CuCoF6 (P-1); r2SCAN+U; shear modulus G 42.3 GPa; modulus of elasticity in tension 94.2 GPa; Poisson ratio 0.11; crystallographic density D_x 4.27 g/cc; bulk modulus 34.4 GPa; universal anisotropy index A^U 2.7
Sn3Sr2O8 (#12); DFT (r2SCAN); shear modulus G 46.3 GPa; modulus of elasticity in tension 122 GPa; Poisson ratio 0.32; crystallographic density D_x 5.64 g/cc; bulk modulus 112 GPa; universal anisotropy index A^U 0.73